According to transition-state theory on r²SCAN+rVV10, the reaction O-[C3H9Si]* + MoO2Br2 → O-MoO2Br* + [C3H9Si]Br at a full inhibitor layer of (dimethylamino)trimethylsilane (bound by SiMe3(NMe2) + H* → SiC3H9* + C2H7N; 2.8 per nm²), less one molecule per cell, on a-SiO2 with an OH site density of 4.1 sites/nm² (10 Pa gas pressure, 1.45 nm² cell) (remark: not checked against measurements; one patch of a glass that a learned potential made; the slab has a lower form; with estimated vibrations) has a log10 of the net rate per site in s⁻¹, ignoring competing reactions (250 °C) of -10.9, a log10 of the net rate per site in s⁻¹, ignoring competing reactions (400 °C) of -8.6 and a log10 of the net rate per site in s⁻¹, ignoring competing reactions (550 °C) of -7.1.